Calculated properties

In3AsP2 (110) surface [P4mm], 8.5 Å film | GGA-PBEsol (remark: doubtful: it includes the strain energy of another functional's geometry) | surface energy: 0.47 J/m²
LaFeSi (100) surface [P4/nmm], 12.1 Å film | GGA-PBE (remark: doubtful: it includes the strain energy of another functional's geometry) | surface energy: 1.36 J/m²
digold trioxide (010) surface [Fdd2], 9.7 Å film | GGA-PBE | surface energy: 1.09 J/m²
Na2CdSi (110) surface [F-43m], 7.4 Å film | r²SCAN | surface energy: 0.48 J/m²
ordered Cd0.5Zn0.5Se0.5Te0.5 (11-20) surface [P3m1], 4.3 Å film | GGA-PBEsol | surface energy: 0.27 J/m²
ordered Ga0.2Al0.8P (11-20) surface [R3m], 3.9 Å film | PET-OMAD-S (machine-learned potential) | surface energy: 0.82 J/m²
Cd5S2Se2Te [Imm2], (100) surface, 6.4 Å film | rev-vdW-DF2 (remark: doubtful: it includes the strain energy of another functional's geometry) | surface energy: 0.44 J/m²
IrPtSi2 (010) surface [P21/m], 5.3 Å film | GGA-PBE | surface energy: 1.92 J/m²
rutile tungsten(IV) oxide (110) surface, 10.5 Å film | GGA-PBEsol | surface energy: 1.88 J/m²
fcc titanium (001) surface, 6.2 Å film | GGA-PBE | surface energy: 1.63 J/m² [experiment: Ti (P63/mmc): mean surface energy 1.7 J/m²]
MoNi4 [I4/m], (110) surface, 4.1 Å film | PET-OMat-S (machine-learned potential) | surface energy: 2.56 J/m²
ZrWC2 (11-20) surface [P-6m2], 9.1 Å film | WC (remark: doubtful: it includes the strain energy of another functional's geometry) | surface energy: 2.82 J/m²